Computed values

formula; symmetry; functional; plasma energy ħω_p [eV]; rms electron group velocity at EF [×10⁵ m/s]; electrical resistivity times electron MFP [×10⁻¹⁶ Ω m²]; minimum plasma frequency [eV]; ωp,max [eV]; ρ0λ along the best axis [×10⁻¹⁶ Ω m²]
Sc4MgIr2Cu; R-3m, no. 166; r2SCAN meta-GGA; 3.58; 3.60; 14.5; 3.36; 3.68; 13.8